{"compound": "Ti₇GaN₂", "space_group": "Fm3̄m", "method": "DFT (r2SCAN)", "number of 2p electrons per nitrogen atom in filled states": 4.2, "barycentre of the filled part of the N 2p band referenced to the Fermi energy [eV]": -5.24}
{"compound": "Li₂CeCoO₄", "space_group": "I4̄2m", "method": "r2SCAN+U", "number of 2p electrons per oxygen atom in filled states": 5.0, "occupied O 2p band center relative to the valence band maximum [eV]": -2.56}